Calculated properties

Within r2SCAN meta-GGA, the (111) surface of MgH2 [Pa-3] is found to have an E_surf of 0.5 J/m2.